DFT results

formula, space group, functional, remark, net magnetization [μB/atom]
Co4 Mn3 Pt1, R3m, LDA, doubtful, 0.51